Calculated properties

amorphous GeS$_2$ network, one NH3 molecule, guest at the saddle point, in the migration bottleneck of one glass model, centred 2.23 Å from the nearest atom before gas insertion, tightest contact N to Ge 2.23 Å
functional: r²SCAN+rVV10
remark: a learned potential made the glass; a lower path may be missing
harmonic wavenumber of the guest with the glass held still (highest mode): 3520 cm-1
harmonic wavenumber of the guest with the glass held still (2nd highest mode): 3360 cm-1
harmonic wavenumber of the guest with the glass held still (3rd highest mode): 3270 cm-1
harmonic wavenumber of the guest with the glass held still (4th highest mode): 1620 cm-1
harmonic wavenumber of the guest with the glass held still (5th highest mode): 1600 cm-1
harmonic wavenumber of the guest with the glass held still (6th highest mode): 1220 cm-1

amorphous Ga$_2$O$_3$ network, one Kr atom, most stable site in a single supercell, center 2.22 Å from the nearest unperturbed host atom, shortest guest–host distance d(Kr–O) = 2.75 Å, static
functional: r²SCAN+rVV10
remark: a learned potential made the glass
harmonic wavenumber of the guest with the glass held still (highest mode): 170 cm-1
harmonic wavenumber of the guest with the glass held still (2nd highest mode): 140 cm-1
harmonic wavenumber of the guest with the glass held still (3rd highest mode): 100 cm-1